Computed values

BaLu2O4 [Fd-3m]
functional: DFT (PBEsol)
C44: 49.52 GPa
Hill-averaged Poisson ratio: 0.368

WMoSSe3 [P2/m], sheet, 1 layer
functional: r²SCAN+D3(BJ)
energy of cleavage: 0.46 J/m^2

diaboleite (H4Pb2CuO4Cl2), Br-on-Cl substitution (Br_Cl) (1-fold site), 1-in-4 replacement
functional: WC
remark: doubtful: it includes the strain energy of another functional's geometry
substitution energy: 0.36 eV

PdBiTe [P213], neutral H interstitial defect (H_i), 24-atom simulation cell
functional: r2SCAN meta-GGA
max. displacement of host atoms: 0.121 angstrom

BaAgBiSe3 [P21/m]
functional: HSE06 hybrid DFT
computed largest eigenvalue gap in the neighborhood of the Fermi level: 1.538 eV
computed ε(lowest unoccupied) − ε(highest occupied): 1.538 eV

MgZr6Bi2 [P31m], neutral Mg-on-Zr antisite (Mg_Zr) (12-fold site), 27-atom simulation cell
functional: r2SCAN meta-GGA
DOS within ~0.4 eV of EF: 0.733 states/eV per atom

InBi [P-6m2], (11-20) slab, 15.4-Å-thick slab
functional: HSE06 hybrid DFT
vacuum work function: 3.79 eV

Mg2Pt [I4/mcm], (101) surface, 18.9 Å film
functional: HSE12s
remark: doubtful: it includes the strain energy of another functional's geometry
specific surface energy: 1.19 J/m^2

RbNa2Bi [Pmmn], (0 1 0) slab, 10.8-Å-thick slab
functional: HISS
computed direct band gap: 0.711 eV

Zr2Pt3NiSi4 [P-4m2], Zn substituting for Ni, 1 in 4
functional: mBEEF
DOS within ~0.4 eV of EF: 0.327 states/eV per atom

hexagonal WSi2 [P6222], Sb substituting for Si, 1 in 18
functional: r2SCAN meta-GGA
substitution energy: 3.54 eV

HfTaSe2Te2 [Cm]
functional: rVV10
lowest zone-center optical phonon frequency (negative if imaginary): 65.68 cm^-1

Ru3Rh2Co5 [P3m1], Ga substituting for Co (site 5 of 5), 20% Ga
functional: DFT (PBEsol)
spin polarization near EF: -4.57 %
largest on-site spin moment: 1.754 μ_B

HfRh6Al5 [Cmmm], (0 1 0) slab, 12.6-Å-thick slab
functional: SOGGA
DOS within ~0.2 eV of EF: 0.438 states/eV per atom

MoAl5 [R-3c], Li-on-Mo substitution (Li_Mo), 1-in-8 replacement
functional: AM05
DOS within ~0.4 eV of EF: 0.301 states/eV per atom

Mg2Al2S3Te2 [P-3m1], 2D sheet, number of layers: 1
functional: HSE06+D3
computed direct band gap: 3.886 eV